Compound & Space group & Case & Functional & Distance from the Ti atom to its nearest neighbour, Te (charge +2) [Å] & Displacement of the Ti atom from the lattice site (charge +2) [Å] & Distance from the Ti atom to its nearest neighbour, Te (charge +1) [Å] & Displacement of the Ti atom from the lattice site (charge +1) [Å] \\
\hline
ordered Mg0.75Cd0.25Te & P-43m & titanium dopant on a magnesium site (TiMg), an ordered alloy & HSE06 & 2.61 & 0.01 & 2.71 & 0.01 \\